Calculated properties

[PBEsol on HSE06 geometries] c-Si, Au(Si)-Se(Si) associate, charge 0, spin 1/2, about Cs symmetry, nucleus: Si with 4 Si at 2.36 to 2.37 Å, 3.79 Å from the atom with the most spin, mean of 2 alike (remark: not a gapped ground state in this method; sensitive to the k-mesh; the isotropic part lacks core polarization): ²⁹Si isotropic hyperfine coupling constant = -16.4 MHz, axial component b of the ²⁹Si hyperfine tensor (A∥ = a + 2b) = -3.04 MHz
[LAK on r2SCAN geometries] InGaZnO4 in a low-density amorphous state at 5.24 g/cm³, O atom (neighbours Ga at 1.83 Å (which has 3 O), Ga at 1.86 Å (5 O), Zn at 1.99 Å (5 O); 2.77 Å from the defect) at an O vacancy with one H 2.5 Å away (charge 0; as H on metal; the missing O was bonded to 1 Ga and 2 Zn; the metals nearest to the vacant site are Ga at 1.7 Å, Zn at 1.8 Å, Zn at 2.2 Å, Ga at 3.5 Å and Zn at 3.6 Å) (remark: not checked against measurements; a learned potential made the glass; this form is never the stable one in HSE06): A_iso(¹⁷O) = -41.8 MHz, ¹⁷O hyperfine principal value (smallest in magnitude) = -29.4 MHz, ¹⁷O HFC tensor principal value of intermediate magnitude = -29.8 MHz, ¹⁷O hyperfine principal value (largest in magnitude) = -66.1 MHz
[PBEsol at r2SCAN's lattice] HfO2 in Pca2_1, orthorhombic, Sc(Hf)-Si(Hf) associate, charge -2, C1 symmetry, local vibrational mode: the only one, mainly a stretch of O-Si (remark: its lab check passed, but had no case like this; may lie within the host's longitudinal optical band): ν_harm = 779 cm^-1
[PBEsol on r2SCAN geometries] TaSi2 in P6_222, hexagonal, vacancy-mediated migration of Rh, Si sublattice, paired with V_Si, rich limits at the elemental references or the onset of spontaneous vacancy formation, other compounds not considered (remark: the same calculation in r2SCAN missed its lab check; diffusion in real samples may be far faster): activation energy of diffusion with equilibrium vacancies, Ta-rich = 2.14 eV, activation energy of diffusion with equilibrium vacancies, Si-rich = 3.02 eV
[DFT-r2SCAN] Ca/W-codoped ZrO2 in the antipolar Pbca phase, 6.25 cation% Ca and 6.25 cation% W, cell and ions relaxed to zero stress, single Zr28Ca2W2O64 SQS cell (remark: not checked against measurements): relative energy with respect to the ferroelectric Pca2_1 phase = -8.3 meV per formula unit
[harmonic transition-state theory on RPBE//rev-vdW-DF2] surface reaction MoF5_ads → MoF4_ads + F_ads on Mo(110) with 10.7 × 10¹⁴ cm⁻² of preadsorbed F, in-plane cell area 1.12 nm² (remark: the layer rearranges into a higher form than its reference, and a lower one may exist; an adsorbed state may be short-lived; it may split as it lands; the layer has a lower arrangement that the search missed; may be too fast, as any rise to the separated fragments isn't counted): log10 k_fwd (s⁻¹) at 200 °C = 10.0, log10 k_fwd (s⁻¹) at 300 °C = 10.4, log10 k_fwd (s⁻¹) at 400 °C = 10.7
[DFT-r2SCAN] amorphous In-Ga-Zn-O (In:Ga:Zn = 5:1:3), Zn atom (neighbours O at 1.96, 1.96 and 1.98 Å; H at 1.62 Å; nearest metal Zn at 2.69 Å; 1.62 Å from the defect) at an O vacancy holding one H (charge +1; as H on metal; the missing O was bonded to 3 In and 1 Zn; nearest metals Zn at 1.9 Å, In at 2.1 Å, In at 2.2 Å, In at 2.8 Å and Zn at 3.0 Å) (remark: such values missed their lab check; a learned potential made the glass; the sign means little, as η is near 1): zinc-67 quadrupolar coupling C_Q = 12.1 MHz, asymmetry parameter η of the electric field gradient tensor = 0.92
[RPBE//r2SCAN+rVV10] β-Si3N4(0001) substrate with reactive-site densities of 6.0 NH2/nm² and 6.0 NH/nm², reaction N-SiH2(NEt2)* + NH2 → N-SiH(NH2)(NEt2)* + H (ligand's substitution by a radical; following N-H* + SiH2(NEt2)2 → N-SiH2(NEt2)* + HNEt2; the grafted Si is bonded to one NH of the surface), A = 1.50 nm² per surface cell (remark: not checked against measurements): reaction energy with both reactants and products at infinite separation = -0.50 eV, ΔE_rxn from the separated reactants to the adsorbed products, prior to desorption = -0.47 eV, product desorption energy = -0.04 eV
[r2SCAN on HSE06 geometries] beta-Ga2O3, F(O)-Li(Ga) associate, charge +1, spin 1, on the Ga site with 4 O at a mean 1.84 Å and the O site with 3 Ga at a mean 1.91 Å, about Cs symmetry, nucleus: Ga with 6 O at 1.93 to 2.07 Å, 2.01 Å from the atom with the most spin, mean of 2 alike: Voronoi spin population of the atom = -0.007 electrons
[binary-encounter-Bethe (BEB) theory on G0W0 levels//ωB97X-D3(BJ)] gaseous SnCl(NMe2)2, name: chlorobis(dimethylamido)tin (remark: not checked against measurements): electron-impact TICS at 8 eV = 0.0287 Å², electron-impact TICS at 10 eV = 0.680 Å², electron-impact TICS at 12 eV = 1.84 Å², electron-impact TICS at 15 eV = 4.64 Å², electron-impact TICS at 20 eV = 10.4 Å², electron-impact TICS at 30 eV = 18.3 Å²
[HSE06-D3(BJ)//r2SCAN+rVV10] Si0.5Ge0.5(100)-(2×1), with one Cl on each dimer atom, etch step Cl2(g) → Cl (held as an anion, near the surface but with no covalent bond to it) + Cl (on the site's neighbour Ge and the site's own Si), with the surface's Ge-Si (the named bond) parted (the first reaction of Cl2 near the Si-Ge dimer bond of (*Ge)2(*GeCl)SiCl), near the site: one Ge that starts bonded to Cl at 2.16, Si at 2.40, Si at 2.41 and Si at 2.46 Å, 1.22 nm² cell (remark: r2SCAN+rVV10 missed its lab check on barriers; another bond may react more easily; one random arrangement of the alloy): ΔE‡ relative to the adsorbed reactants = 0.71 eV, TS energy relative to isolated reactants = 0.50 eV, ΔE‡_rev = 0.50 eV, overall reaction barrier, taken as the greatest climb from any state to one after it = 0.71 eV
[r2SCAN+rVV10] bare (0001) surface of α-Al2O3, surface O atom (bonded to 3 Al, and to Si of the adsorbate; level with the adsorbate-free surface's top heavy atom; one of 3 alike) beside reacted SiCl2 (split into Si (on O) and 2 × Cl (on Al)), adsorption density 0.73 nm⁻² (remark: other products may be lower): length of the shortest oxygen–aluminum bond = 1.88 Å, longest O–Al bond = 2.13 Å, O–Si(ads) bond length = 1.81 Å